First-principles data

InAlP2 [P-4m2, No. 115], arsenic-for-indium substitution; DFT-r2SCAN; number of unpaired electrons (q = +2): 0.0; number of unpaired electrons (q = +1): 1; number of unpaired electrons (q = 0): 0.0; number of unpaired electrons (q = -1): 1; number of unpaired electrons (q = -2): 0.0; m_loc(As), q = +1, PAW-sphere projection: 0.08 μB